Fe4BN4 (I-4, tetragonal)
functional: r2SCAN
ρ_calc: 5.47 g/cc
energy above the convex hull of competing phases: 259 meV atom⁻¹
cohesive energy: 5.03 eV atom⁻¹
electronic DOS g(EF): 0.21 per eV per atom

MnB2S4 (I-4, tetragonal)
functional: r2SCAN
ρ_calc: 2.97 g/cc
energy above the convex hull of competing phases: 43 meV atom⁻¹
cohesive energy: 4.55 eV atom⁻¹

Cu2O3 (R-3c, rhombohedral)
functional: r2SCAN
ρ_calc: 6.21 g/cc
energy above the convex hull of competing phases: 66 meV atom⁻¹
cohesive energy: 3.82 eV atom⁻¹

Ca5Sb2Te3Cl10 (P-3m1, trigonal)
functional: r²SCAN+rVV10
ρ_calc: 3.39 g/cc
energy above the convex hull of competing phases: 28 meV atom⁻¹
cohesive energy: 3.97 eV atom⁻¹

NaVN2 (P4/nmm)
functional: r2SCAN
ρ_calc: 3.35 g/cc
energy above the convex hull of competing phases: 11 meV atom⁻¹
cohesive energy: 4.73 eV atom⁻¹

CsPbO(CO3) (P1, triclinic)
functional: r2SCAN
ρ_calc: 5.59 g/cc
energy above the convex hull of competing phases: 57 meV atom⁻¹
cohesive energy: 4.71 eV atom⁻¹

Na3RhF6 (P21/c, monoclinic)
functional: PBEsol
ρ_calc: 3.73 g/cc

BaCu2O2 (Cmcm, orthorhombic)
functional: r2SCAN
ρ_calc: 5.91 g/cc
energy above the convex hull of competing phases: 18 meV atom⁻¹
cohesive energy: 4.58 eV atom⁻¹

LaAlGe (P-6m2, hexagonal)
functional: r2SCAN
ρ_calc: 5.58 g/cc
energy above the convex hull of competing phases: 15 meV atom⁻¹
cohesive energy: 4.59 eV atom⁻¹
electronic DOS g(EF): 0.20 per eV per atom

MgO2 (Pnnm, orthorhombic)
functional: r²SCAN+rVV10
ρ_calc: 3.28 g/cc
energy above the convex hull of competing phases: 138 meV atom⁻¹
cohesive energy: 4.41 eV atom⁻¹
observed: MgO2 (Pa-3): density 3.3 g/cm³, cohesive energy 4.388 eV per atom (single crystal, atomization enthalpy at 298.15 K)

Li3Ni4F18 (P1, triclinic)
functional: r²SCAN+U
ρ_calc: 3.85 g/cc

Nb2MoB4 (Immm)
functional: r2SCAN
ρ_calc: 7.56 g/cc
energy above the convex hull of competing phases: 95 meV atom⁻¹
cohesive energy: 6.82 eV atom⁻¹
electronic DOS g(EF): 0.33 per eV per atom

AgI3 (R-3m)
functional: PBE
ρ_calc: 4.92 g/cc
energy above the convex hull of competing phases: 33 meV atom⁻¹
cohesive energy: 1.72 eV atom⁻¹

V2MnCoB4 (Pmm2, orthorhombic)
functional: r2SCAN
ρ_calc: 6.20 g/cc
cohesive energy: 5.81 eV atom⁻¹
electronic DOS g(EF): 0.41 per eV per atom

Ti4InSnN2 (P-6m2, hexagonal)
functional: r2SCAN
ρ_calc: 6.58 g/cc
energy above the convex hull of competing phases: 9 meV atom⁻¹
cohesive energy: 5.43 eV atom⁻¹
electronic DOS g(EF): 0.58 per eV per atom

NaSn2IrS6 (C2/m)
functional: PBE
ρ_calc: 4.29 g/cc
cohesive energy: 3.93 eV atom⁻¹